First-principles data

formula; space group; functional; theoretical energy gap [eV]
tetragonal GaAg3Sc4; P4/mmm, tetragonal; r²SCAN; 0.0
triclinic Al7BiAg16B8Se32; P1, triclinic; r²SCANh; 1.8
orthorhombic ThZnSe3; Cmcm, orthorhombic; HSE06; 1.5
orthorhombic In2AsP; Pna21, orthorhombic; r²SCAN; 0.6